With HSE12s, we obtain for Sc3Se2S (#71) (remark: without LO-TO splitting) a highest-frequency Γ mode without LO–TO splitting of 386 cm^-1.
Calculations on ordered BaS0.2Se0.8 (#71) (under uniaxial strain of +1.6% in the [010] direction) with r2SCAN (remark: without LO-TO splitting) yield a highest-frequency Γ mode without LO–TO splitting of 196 cm^-1.
Calculations on Ti3Pd5 (#123) ((110) biaxial strain, ε = +0.8%) with MEAM (force field) (remark: without LO-TO splitting) yield a highest-frequency Γ mode without LO–TO splitting of 258 cm^-1.
With PBEsol, we obtain for Ba2Pb2As2O (#139) (keeping the Ba2Ca2As2O lattice) (remark: without LO-TO splitting) a highest-frequency Γ mode without LO–TO splitting of 230 cm^-1.
Calculations on Cu5In (#189) with SevenNet-0 (machine-learned potential) (remark: without LO-TO splitting) yield a highest-frequency Γ mode without LO–TO splitting of 220 cm^-1.
Calculations on Sr2CN2F2 (#164) with HISS (remark: without LO-TO splitting) yield a highest-frequency Γ mode without LO–TO splitting of 2203 cm^-1.
Calculations on Ti4PdAu (Cmmm) with r2SCAN (remark: without LO-TO splitting) yield a highest-frequency Γ mode without LO–TO splitting of 310 cm^-1.
Calculations on Sc3Mo (Immm) with HSE06 (remark: without LO-TO splitting) yield a highest-frequency Γ mode without LO–TO splitting of 262 cm^-1.
Calculations on Mg3SSe2 (#71) (2.5 GPa) with r2SCAN (remark: without LO-TO splitting) yield a highest-frequency Γ mode without LO–TO splitting of 277 cm^-1.
Calculations on ordered In0.8Al0.2Sb (#160) with MACE-MPA-0 (machine-learned potential) (remark: without LO-TO splitting) yield a highest-frequency Γ mode without LO–TO splitting of 283 cm^-1.
With HSE06+D3(BJ), we obtain for Zr2TiS3H3I3 (Cm) (on the lattice of Zr2TiS3H3Br3) (remark: without LO-TO splitting) a highest-frequency Γ mode without LO–TO splitting of 1384 cm^-1.
With PBEsol, we obtain for Mn2CoZn (#99) (remark: doubtful; without LO-TO splitting) a highest-frequency Γ mode without LO–TO splitting of 274 cm^-1.